First-principles data

1. AlN (P63mc) with Bi on 2.78% of the N sites (1.3×10²¹ cm⁻³), periodic array of neutral dopants, at the undoped r2SCAN lattice, no spin-orbit coupling: HSE06 on r2SCAN geometries (remark: not checked against measurements) computed average energy of the next-to-lowest dopant band within the band gap, referenced to the valence-band maximum 2.36 eV, computed onset of the second-lowest impurity band in the band gap above the VBM 2.19 eV, computed top of the next-to-lowest impurity band within the gap, referenced to the VBM 2.50 eV, filling of the second-lowest dopant-induced band in the gap 100 %, fraction of the second-lowest impurity band in the gap localized on Bi 45 %, Bi-neighbor weight of the next-to-lowest impurity band in the gap 15 %
2. diffusion of O along the Σ9 (221)[1-10] symmetric tilt grain boundary of fcc Ir: DFT (PBEsol) (remark: the same calculation in r2SCAN missed its lab check) relative energy of substitutional O, referenced to the most stable O state there 0.00 eV, E(O_i) − E(most stable O state there) 0.04 eV
3. Ti substituting for Ni at the coincidence interface of NiAl(110) with two sheets of graphene, one solute atom per 1.04 nm², matched at 9:20 surface cells, rotated by 30°, graphene strained by 0.8% and -1.2%: r2SCAN+rVV10 (remark: not checked against measurements; an idealized interface, with no sites tried inside the graphene; the solute relaxes over 1 Å off that site) ΔE_seg for the lowest-energy segregation site, bulk NiAl substitutional reference (negative = attractive) -1.55 eV
4. In2Te3 bilayer of the α-In2Se3 type, fourfold faces on the outside, going from AbBcA BaCcB to AbBcA CbAaC stacking by sliding, stacking sequence read from the bottom up, capital letters denote anions: r2SCAN+rVV10 (remark: not checked against measurements; a layer's own planes slip at some shifts, so it may keep its form only by symmetry) shear domain wall energy (Frenkel-Kontorova model) 0.700 eV/nm, tensile domain-wall energy per unit length in the FK model 1.264 eV/nm, tensile DW width (FK model) 6.02 nm
5. bare Co(0001), surface Co atom (bonded to 9 Co, and to Zr of the adsorbate; 0.2 Å below the adsorbate-free surface's top heavy atom) beside intact adsorbed ZrCl4, coverage 1.19 per nm²: PBEsol ΔSCF on r2SCAN+rVV10 geometries (remark: its lab check passed, but had no case like this; its calibration, in a metal, may not carry over; about the mean of a spin-split line) Co 2p3/2 binding energy (referenced to the Fermi level, calibrated to one measured line) 778.42 eV
6. bare wurtzite ZnO(10-10), C atom (in CHO2; bonded to H and 2 O) of reacted HCOOH (split into CHO2 (on Zn) and H (on O)), coverage 0.75 per nm²: HSE06 ΔSCF on r2SCAN+rVV10 geometries (remark: not checked against measurements; other products may be lower; less sure, as electrons probably drifted into a level that the hole pulls down) C 1s XPS chemical shift with respect to C bound to H and 2 O in gas-phase HCOOH -1.97 eV
7. OH-functionalized amorphous SiO2 (4.1 groups/nm²), reaction O-H* + O-BH2* → (O)2BH* + H2 (later ligand exchange; following O-H* + BH3 → O-BH2* + H2; the grafted B is bonded to one O and one OH of the surface), simulation box cross-sectional area: 1.45 nm2: rev-vdW-DF2//r2SCAN+rVV10 (remark: not checked against measurements; one patch of a glass that a learned potential made) reaction energy to the separated products -0.94 eV, reaction energy excluding product desorption -1.01 eV, volatile by-product desorption energy 0.07 eV
8. hydroxylated m-ZrO2(-111) (4.5 μ-OH per nm²), band of the O-H stretch of OH bonded to Hf and two Zr (one mode per cell) at the reacting site before the step O-HfCl3* + H2O → O-HfCl2(OH)* + HCl (earlier: HfCl4 binds at O-H and loses Cl as HCl), computational cell 1.3 nm² in area: DFT (PBEsol) (remark: not checked against measurements; rough, from few k-points) integrated IR absorption intensity per cell, summed over both in-plane polarisations 4.0 km/mol
9. amorphous ternary oxide containing indium and zinc in a mole ratio of 2 to 1, O atom (bonded to 2 In and 2 Zn; 3.29 Å from the defect) at an O vacancy (charge 0; the missing O was bonded to 1 In and 3 Zn; nearest metals Zn at 1.9 Å, In at 2.2 Å, Zn at 2.3 Å, Zn at 2.3 Å and In at 3.3 Å): DFT (r2SCAN) (remark: not checked against measurements; a learned potential made the glass; includes a lasting rearrangement of the glass; with the core hole its sign may differ) ΔEB(O 1s, initial state) with respect to the pristine-film O average -0.01 eV, O 1s BE shift (initial state only, same atom, defective minus pristine) -0.18 eV
10. monoclinic HfO2 in #14, defect pair of a zirconium substitutional on hafnium and a silicon substitutional on hafnium, charge -1, spin 1/2, about C1 symmetry, nucleus: Si with 3 O at 1.67 to 1.70 Å, part of the defect and with the most spin: PBEsol on HSE06 geometries Voronoi spin population of the atom 0.562 electrons
11. PbGeSSe in SnS-type monolayer form, Ge and Se up, Pb and S down, optimized from a polar starting geometry: r2SCAN+rVV10 (remark: not checked against measurements) mean effective charge of a metal cation over its polar off-centre shift 4.7 e
12. amorphous ternary oxide containing indium and gallium in a mole ratio of 1 to 5, Ga atom (bonded to 6 O; 3.74 Å from the defect) at an O vacancy holding one H (charge -1; as H on metal; the missing O was bonded to 1 In and 2 Ga; nearest metals Ga at 1.6 Å, Ga at 2.0 Å, In at 2.2 Å, Ga at 3.3 Å and Ga at 3.3 Å): DFT (r2SCAN) (remark: such values missed their lab check; a learned potential made the glass; metals trap two of the electrons, and in HSE06 such forms are almost never as stable as charge +1) ⁷¹Ga quadrupole coupling constant (C_Q) 7.8 MHz, EFG asymmetry parameter η 0.22
13. orthorhombic titanium silicide TiSi in #62, freestanding 1.95-nm-thick (100)-oriented thin film, [001] transport at 300 K, 24 atomic layers, two Ti-terminated surfaces with an as-cut outer Ti–Si interlayer distance of 0.86 Å: RPBE on rescaled r2SCAN geometries (remark: not checked against measurements; very sensitive to the Fermi level) Sharvin conductance per unit width 4.99 G₀/nm, Sharvin conductance per unit cross section GSh/A 0.196 ×10¹⁵ S/m², (G_bal/A)/(G_bal/A)_bulk 0.834, conductivity normalised by its bulk value at the same constant τ 0.502
14. cubic zirconium nitride ZrN in #225, potassium substitutional on zirconium: PBEsol on r2SCAN geometries (remark: not checked against measurements) solution energy of K relative to bulk K and bulk Zr 4.77 eV
15. amorphous In-Ga-Zn oxide (In:Ga:Zn = 3:2:1), 16 O atoms (those within 4 Å of the defect) at an O vacancy holding one H (charge -1; as H on metal; the missing O was bonded to 3 In; nearest metals In at 1.9 Å, In at 2.0 Å, In at 2.4 Å, In at 3.0 Å and Ga at 3.5 Å): DFT (r2SCAN) (remark: not checked against measurements; a learned potential made the glass; metals trap two of the electrons, and in HSE06 such forms are almost never as stable as charge +1; without the cell's charged background, about 0.2 eV higher per unit of positive charge) average initial-state O 1s core-level binding energy shift relative to the same atoms in the defect-free structure -0.09 eV
16. the transition state of the gas-phase protolysis SiH2I2 + CH3SH → SiH2ISCH3 + HI, singlet path: ωB97X-D3(BJ) forming H–I bond length 2.18 Å, MBO of the forming H–I bond 0.27